Simulation summary

MACE-MPA-0 (machine-learned potential) gives MgCd3O4 (I4/mmm) a formation energy of -1.52 eV per atom. AM05 gives Mg3Zn3S2Se2Te2 (P1) (remark: doubtful: it includes the strain energy of another functional's geometry) a formation energy of -0.81 eV per atom. HSE06 hybrid DFT gives RhNiP (F-43m) (remark: doubtful: it includes the strain energy of another functional's geometry) a formation energy of -0.75 eV per atom. r2SCAN meta-GGA gives the copper zinc iodide Cu2ZnI4 (P-42m) a formation energy of -0.55 eV per atom. r2SCAN meta-GGA gives intermetallic MoWRh4Cu2 (Cmmm) a formation energy of -0.15 eV per atom. r2SCAN meta-GGA predicts that the lutetium scandium vanadium oxide LuScV2O8 (I-4m2) has a formation energy of -3.19 eV per atom. MS-B86bl predicts that the tantalum vanadium boride TaVB4 (P6/mmm) has a formation energy of -0.68 eV per atom. LAK gives the rubidium silver gold telluride Rb2AgAuTe2 (P-6m2) a formation energy of -0.81 eV per atom. OFR2 predicts that the zinc antimonide Zn7Sb (P-6m2) has a formation energy of 0.16 eV per atom. AM05 gives intermetallic Pd2Co3In3 (P-62m) (remark: doubtful: it includes the strain energy of another functional's geometry) a formation energy of 0.09 eV per atom. DFT (PBEsol) gives ScGa2N3 (Imm2) a formation energy of -0.93 eV per atom. DFT-LDA gives intermetallic Ti5Co (Cmmm) (remark: doubtful: it includes the strain energy of another functional's geometry) a formation energy of -0.12 eV per atom. r2SCAN meta-GGA predicts that InAu2AsS4 (P1) has a formation energy of -0.24 eV per atom. r2SCAN meta-GGA predicts that Al2InB2As5 (Cm) has a formation energy of -0.18 eV per atom. r2SCAN+SOC gives the lanthanum mercury sulfide LaHgS2 (Pmma) a formation energy of -1.26 eV per atom. DFT (PBEsol) gives CaGa2Te4 (P-42m) a formation energy of -0.52 eV per atom. DFT (PBEsol) predicts that intermetallic RuCoNiAl3 (P4mm) has a formation energy of -0.65 eV per atom. optPBE-vdW predicts that Be2Al2Si2P3N3 (P1) has a formation energy of -0.68 eV per atom. rev-vdW-DF2 gives the barium indium oxide Ba3InO (Pm-3m) (remark: doubtful: it includes the strain energy of another functional's geometry) a formation energy of -1.36 eV per atom. SCAN+rVV10 predicts that ZrSiCSn (P3m1) has a formation energy of 0.48 eV per atom. DFT-LDA predicts that the rubidium cadmium tin telluride Rb2Cd2SnTe4 (C2/m) (remark: doubtful: it includes the strain energy of another functional's geometry) has a formation energy of -0.58 eV per atom. HSE06 hybrid DFT gives W3In (Pm-3n) a formation energy of 0.44 eV per atom. DFT (PBEsol) predicts that the cerium iron nitride Ce3FeN (Pm-3m) (remark: not the ground state) has a formation energy of -0.28 eV per atom. r2SCAN-L predicts that intermetallic Rh2CuAl3 (Cmmm) has a formation energy of -0.77 eV per atom. OFR2 gives intermetallic Ru4Ni2Al3Ga3 (I4/mmm) a formation energy of -0.50 eV per atom. DFT (PBEsol) gives the potassium rubidium palladium oxide KRbPdO2 (C2/m) a formation energy of -1.04 eV per atom. MACE-MPA-0 (machine-learned potential) gives the lithium lanthanum gallium oxide Li2LaGaO4 (I-42m) a formation energy of -2.55 eV per atom. r2SCAN+D3(BJ)-ATM gives the bismuth gallium fluoride BiGaF6 (R-3) a formation energy of -2.73 eV per atom. DFT (PBEsol) gives BaSr3SSe3 (Pmmm) a formation energy of -2.09 eV per atom. PET-MAD-S 1.6+D3(BJ) (machine-learned potential) predicts that CaPS2Br (C2/m) has a formation energy of -1.24 eV per atom. DFT (PBEsol) gives Sc2CuSn (F-43m) a formation energy of -0.05 eV per atom. DFT (PBEsol) gives CdSnPAs (I212121) a formation energy of -0.09 eV per atom.